Simulation summary

- low-density a-InGaZnO4 model with ρ = 5.53 g·cm⁻³, O atom (bonded to 1 In, 1 Ga and 1 Zn; 2.56 Å from the defect) at an O vacancy holding two H (charge +2; as one H on metal and a hydroxyl; the missing O was bonded to 1 In and 2 Ga; nearest metals Ga at 1.7 Å, In at 2.2 Å, Ga at 2.5 Å, Zn at 3.0 Å and Ga at 3.5 Å): r²SCAN (remark: such values missed their lab check; a learned potential made the glass) quadrupole coupling C_Q of ¹⁷O 4.25 MHz, field-gradient asymmetry η 0.09